First-principles data

Within rev-vdW-DF2//r²SCAN+rVV10, the reaction O-H* + Hf(MeCp)2Me(OMe) → O-Hf(MeCp)2Me* + MeOH (Hf(MeCp)2Me(OMe) = methoxo(methyl)bis(methylcyclopentadienyl)hafnium) at a full inhibitor layer of aniline (bound by aniline + OH* → C6H6N* + H2O; 4.2 per nm²) on OH-terminated amorphous HfO2 (6.7 OH nm⁻²) (1.19 nm² cell) (remark: not checked against measurements; a surface atom is drawn up, over an unknown barrier; from a constrained structure, not a true saddle; one patch of a glass that a learned potential made) is found to have a transition-state energy relative to the separated reactants of 2.86 eV, an activation energy Ea referenced to the adsorbed state of 3.55 eV and an ETS(inhibited) − ETS(uninhibited), each at its best site of 3.35 eV.

Within r²SCAN+rVV10, the reaction [C4H10O3Si]H* + Hf(NMe2)4 → [C4H10O3Si]Hf(NMe2)3* + HNMe2 (Hf(NMe2)4 = tetrakis(dimethylamido)hafnium) at a full inhibitor layer of butyltrihydroxysilane (bound by Si(nBu)(OH)3 + NH2* → SiC4H11O3* + NH3; 3.4 per nm²) on amorphous Si3N4 surface with 4.3 NH2 nm⁻² and 4.3 NH nm⁻² (1.16 nm² cell) (remark: not checked against measurements; its edge-sharing tetrahedra may be unusually reactive; one patch of a glass that a learned potential made; the slab has a lower form) is found to have a transition-state energy relative to the separated reactants of -0.30 eV, an activation energy Ea referenced to the adsorbed state of 0.50 eV, a reaction energy from the separated reactants to the adsorbed products of -1.30 eV and a reaction energy from the separated reactants to the separated products of -1.02 eV.

Within rev-vdW-DF2//r²SCAN+rVV10, the reaction O-H* + Mo(MeCp)(CO)2(NO) → O-Mo(CO)2(NO)* + MeCpH (Mo(MeCp)(CO)2(NO) = dicarbonyl(methylcyclopentadienyl)(nitrosyl)molybdenum) at a full inhibitor layer of (dimethylamino)trimethylsilane (bound by SiMe3(NMe2) + H* → SiC3H9* + C2H7N; 2.7 per nm²) on OH-terminated amorphous Al2O3 (7.2 OH nm⁻²) (1.11 nm² cell) (remark: not checked against measurements; from a constrained structure, not a true saddle; one patch of a glass that a learned potential made; the slab has a lower form) is found to have a transition-state energy relative to the separated reactants of 1.94 eV, an activation energy Ea referenced to the adsorbed state of 2.59 eV and an ETS(inhibited) − ETS(uninhibited), each at its best site of 1.64 eV.

Within optB88-vdW//r²SCAN+rVV10, the reaction Ru(tmm)(CO)3 → Ru(tmm)(CO)2* + CO* (Ru(tmm)(CO)3 = tricarbonyl(trimethylenemethane)ruthenium) at a full inhibitor layer of pentanenitrile (bound by BuCN → C5H8N* + ½ H2; 2.5 per nm²) on clean (0001) surface of ruthenium (1.57 nm² cell) (remark: not checked against measurements; from a constrained structure, not a true saddle; the inhibitors move aside, over an unknown barrier; the top may be a constrained point on the way into the layer) is found to have a transition-state energy relative to the separated reactants of 0.55 eV and an ETS(inhibited) − ETS(uninhibited), each at its best site of 3.70 eV.

The reaction MoO2Br2 → MoO2Br2* (in which the surface's N-H bond parts) on AlN(0001) surface terminated by NH2 on three quarters of the top Al and by NH3 on the remaining quarter (1.00 nm² cell) was studied in HSE06-D3(BJ)//r²SCAN+rVV10 (remark: r2SCAN+rVV10 missed its lab check on barriers; the polar slab has an unscreened field), where its transition-state energy relative to the separated reactants equals -0.17 eV.

The reaction Si-CH3 + NH3 → Si-NH2 + CH4 of one molecule with one Si-CH3 bond in non-crystalline SiCN hydrogenated to 39 at.% H (cell formula Si36N22C28H54) (at one 1.87 Å bond picked as typical, with the attacked Si bonded to 2 N and 2 C, and the leaving C to 3 H and 1 Si at angles of 110°, 111° and 113° to the bond) was studied in r²SCAN+rVV10 (remark: barely checked against measurements; the glass is a bond-switching model; probably about 0.2 eV too low, to judge by coupled cluster on molecules), where its TS energy (relative to the isolated molecule and bare glass) equals 2.03 eV and its Ea (from the molecule's lowest state next to the bond) equals 1.77 eV.

Within optB88-vdW//r²SCAN+rVV10, the reaction [C4H12NSi]* + Ru(cymene)(chd) → [C4H12NSi]Ru(cymene)* + chd (Ru(cymene)(chd) = (1,3-cyclohexadiene)(p-cymene)ruthenium) at a full inhibitor layer of bis(dimethylamino)dimethylsilane (bound by SiMe2(NMe2)2 + H* → SiC4H12N* + C2H7N; 0.7 per nm²) on methylated a-SiO2 (SiOCH model) with 2.8 Si-CH3 and 1.4 OH per nm² (1.45 nm² cell) (remark: not checked against measurements; from a constrained structure, not a true saddle; one patch of a glass that a learned potential made; the products lie above the transition state; the slab may have a lower form; the top may be a constrained point on the way into the layer) is found to have a transition-state energy relative to the separated reactants of 1.20 eV.

The reaction [C4H9S]* + WCl5 → Cl* + [C4H9S]WCl4 at a full inhibitor layer of butanethiol (bound by BuSH → C4H9S* + ½ H2; 5.6 per nm²) on TiN(100) (clean surface) (1.78 nm² cell) was studied in optB88-vdW//r²SCAN+rVV10 (remark: not checked against measurements; from a constrained structure, not a true saddle; other bonds change too; the reference layer relaxed to a lower form; the top may be a constrained point on the way into the layer), where its transition-state energy relative to the separated reactants equals 2.02 eV.

Within optB88-vdW//r²SCAN+rVV10, the reaction Mo(CO)6 → Mo(CO)5* + CO* at a full inhibitor layer of butylphosphonic acid (bound by BuPO3H2 → PC4H10O3* + ½ H2; 5.9 per nm²), less one molecule per cell, on clean (110) surface of molybdenum (1.54 nm² cell) (remark: not checked against measurements; from a constrained structure, not a true saddle; the reference layer relaxed to a lower form) is found to have a transition-state energy relative to the separated reactants of 6.75 eV, an activation energy Ea referenced to the adsorbed state of 7.34 eV and an ETS(inhibited) − ETS(uninhibited), each at its best site of 11.06 eV.

Within rev-vdW-DF2//r²SCAN+rVV10, the reaction Ru(tmm)(CO)3 → C7H5O3Ru* + H* (by C-H scission; Ru(tmm)(CO)3 = tricarbonyl(trimethylenemethane)ruthenium) at a full inhibitor layer of pyridine (bound by pyridine → C5H4N* + ½ H2; 4.7 per nm²), less one molecule per cell, on clean (110) surface of tungsten (1.48 nm² cell) (remark: not checked against measurements; the inhibitors move aside, over an unknown barrier; the top may be a constrained point on the way into the layer) is found to have a transition-state energy relative to the separated reactants of 0.41 eV and an ETS(inhibited) − ETS(uninhibited), each at its best site of 5.41 eV.

Within optB88-vdW//r²SCAN+rVV10, the reaction [C4H10O3P]* + Ru(tmm)(CO)3 → [C4H10O3P]Ru(tmm)(CO)2* + CO (Ru(tmm)(CO)3 = tricarbonyl(trimethylenemethane)ruthenium) at a full inhibitor layer of butylphosphonic acid (bound by BuPO3H2 → PC4H10O3* + ½ H2; 5.4 per nm²), less one molecule per cell, on clean (111) surface of copper (1.48 nm² cell) (remark: not checked against measurements; from a constrained structure, not a true saddle; the products lie above the transition state; the reference layer relaxed to a lower form; the top may be a constrained point on the way into the layer) is found to have a transition-state energy relative to the separated reactants of 2.46 eV.

Within optB88-vdW//r²SCAN+rVV10, the reaction RuO4 → Ru* + O* + O* + O* + O* (in which further bonds part too) on bare C54-phase TiSi2(001) (1.57 nm² cell) (remark: r2SCAN+rVV10 missed its lab check on barriers; a higher saddle may lie on the way; a lower path may exist; other bonds change too; the slab has a lower form) is found to have a transition-state energy relative to the separated reactants of -10.23 eV and a highest energy barrier from a minimum lying on the path itself of 0.06 eV.